Calculations on a (100)-oriented surface of CdPb3Te4 (space group C2/m) (7.3 Å thick film) with HSE06@PBE yield a calculated electronic band gap of 0.8 eV. With DFT (LDA), we obtain for a sheet of SnGeBi4Te8 (space group C2/m) (1 layer) a calculated electronic band gap of 0.6 eV. Calculations on AlAs with DFT-HSE06 yield a calculated electronic band gap of 2.1 eV. Experiment gives it a band gap of 2.2 eV (0 K). Calculations on Rh2FeCr (space group Pmmm) with revPBE (remark: doubtful) yield a calculated electronic band gap of 0.0 eV. Calculations on MoO3 (space group Ama2) with PBE+D3(BJ) (remark: doubtful) yield a calculated electronic band gap of 2.2 eV. As measured, MoO3 (α, orthorhombic) has a band gap of 3.0 eV (bulk, approximate value). With DFT-HSE06, we obtain for ZnCdRh4O8 (space group F-43m) a calculated electronic band gap of 2.8 eV. Calculations on AlIn2ScO6 (space group Cm) with DFT-HSE06 yield a calculated electronic band gap of 4.3 eV. Calculations on a (0001)-oriented surface of AuMg3 (space group P63/mmc) (8.6 Å thick film) with DFT (LDA) yield a calculated electronic band gap of 0.0 eV.